DFT results

compound	system	theory	remark	min E<sub>seg</sub> vs. substitutional solute in bulk W (E<sub>seg</sub> < 0: segregation favored) [eV]
Co at the Σ3 (111)[1-10] symmetric tilt grain boundary of bcc W	1 solute atom per 0.70 nm²	PBEsol	the same calculation in r2SCAN missed its lab check	-1.93